Calculated properties

Task: estimate the PBE+D3(BJ) result for a two-dimensional (2D) nanosheet of ordered In0.5Ga0.5S (space group R3m, #160) (1 ML).
Answer: calculated energy gap 1.99 eV

Task: estimate the LDA result for ScGa3Al2N6 (space group Cm, #8).
Answer: calculated energy gap 2.76 eV

Task: estimate the WC result for ordered KBr0.75Cl0.25 (space group Im-3m, #229).
Answer: calculated energy gap 4.18 eV

Task: estimate the PBE result for W6Mo (space group C2/m).
Answer: calculated energy gap 0.00 eV